Computed values

According to HSE03, Hg4CdSeTe4 (I-4, tetragonal) has a computed band gap of 0.00 eV.